DFT results

With PET-OMAD-S (machine-learned potential), we obtain for Zr₄Cu in C2/m, monoclinic a lowest optical phonon at the zone centre (negative if imaginary) of 72.45 cm⁻¹. With SevenNet-0 (machine-learned potential), we obtain for MgZr4Co5 in P4/mmm a lowest optical phonon at the zone centre (negative if imaginary) of 40.29 cm⁻¹. Calculations on Ga₄SSe₅ in C2/m, monoclinic with PET-OMAD-S (machine-learned potential) yield a lowest optical phonon at the zone centre (negative if imaginary) of -78.84 cm⁻¹. Calculations on kotulskite (palladium monotelluride) in P6₃/mmc, hexagonal (+2.25% shear strain between [1-100] and [0001]) with HSE06 yield a lowest optical phonon at the zone centre (negative if imaginary) of 76.13 cm⁻¹. With PET-MAD-S 1.6 (machine-learned potential), we obtain for MgSn2HgTe4 in P2/m a lowest optical phonon at the zone centre (negative if imaginary) of 31.23 cm⁻¹. Calculations on Rb3KBe2Pb2 in Pm with PET-OMAD-S (machine-learned potential) yield a lowest optical phonon at the zone centre (negative if imaginary) of 29.01 cm⁻¹. With SevenNet-0 (machine-learned potential), we obtain for Ta₄Sb₂AsP in P-3m1, trigonal a lowest optical phonon at the zone centre (negative if imaginary) of 43.63 cm⁻¹. With PET-OMAD-S (machine-learned potential), we obtain for Pb3MgSe4 in R-3m a lowest optical phonon at the zone centre (negative if imaginary) of 38.62 cm⁻¹. With PBEsol, we obtain for In6As5Sb in P3m1 a lowest optical phonon at the zone centre (negative if imaginary) of 24.73 cm⁻¹. With PBEsol, we obtain for Sc₂TeSe in P4/mmm, tetragonal a lowest optical phonon at the zone centre (negative if imaginary) of -56.67 cm⁻¹. Calculations on Cs₄CdZnSn₂ in C2/m, monoclinic with SG4 yield a lowest optical phonon at the zone centre (negative if imaginary) of 30.59 cm⁻¹. With PBEsol, we obtain for V₆Ga₂C in P4/mmm, tetragonal a lowest optical phonon at the zone centre (negative if imaginary) of 173.9 cm⁻¹. With PBEsol, we obtain for InCu2SnBi in C2/m a lowest optical phonon at the zone centre (negative if imaginary) of 38.22 cm⁻¹. Calculations on Pd₃Se₂ in R32, rhombohedral with HSE06 yield a lowest optical phonon at the zone centre (negative if imaginary) of 114.4 cm⁻¹. With SevenNet-0 (machine-learned potential), we obtain for TiMoTaO₆ in P-31c, trigonal a lowest optical phonon at the zone centre (negative if imaginary) of 31.91 cm⁻¹. Calculations on In3Al3P2Sb3As in P1 with MACE-MPA-0 (machine-learned potential) yield a lowest optical phonon at the zone centre (negative if imaginary) of 51.79 cm⁻¹. With PBEsol, we obtain for tetragonal BaTiO3 in P4mm (+1.2% uniaxial strain along [110]) a lowest optical phonon at the zone centre (negative if imaginary) of -156.9 cm⁻¹, a mean electronic relative permittivity of 6.361 and a long-wavelength refractive index (mean over directions) of 2.522. Experimentally, unstrained BaTiO3 (P4mm) has an electronic permittivity of 5.76 (square of refractive index). Experimentally, unstrained BaTiO3 (tetragonal, P4mm) has a refractive index of 2.3 (mean index). Calculations on C5H5NTe3 in P-1 with PET-OMat-S+D3(BJ) (machine-learned potential) yield a lowest optical phonon at the zone centre (negative if imaginary) of 45.53 cm⁻¹. With PBEsol, we obtain for Co₆HfGe₄ in P-6m2, hexagonal a lowest optical phonon at the zone centre (negative if imaginary) of 75.45 cm⁻¹. Calculations on CClN in I4mm (at 4 GPa) with rVV10 yield a lowest optical phonon at the zone centre (negative if imaginary) of 197.2 cm⁻¹. With PBEsol, we obtain for dinickel silicide in Fm-3m, cubic a lowest optical phonon at the zone centre (negative if imaginary) of 250.5 cm⁻¹. Calculations on ZnBe₄S₂Se₃ in I-4m2, tetragonal with SevenNet-l3i5 (machine-learned potential) yield a lowest optical phonon at the zone centre (negative if imaginary) of 78.64 cm⁻¹. Calculations on C₅H₅BrNO₄Re in P-1, triclinic (at 1 GPa) with r²SCAN+D3(BJ) yield a lowest optical phonon at the zone centre (negative if imaginary) of 24.95 cm⁻¹. Calculations on Cd₄S₂SeTe in P3m1, trigonal (-3% uniaxial strain along [0001], other dimensions held) with Stillinger-Weber (force field) yield a lowest optical phonon at the zone centre (negative if imaginary) of 48.68 cm⁻¹.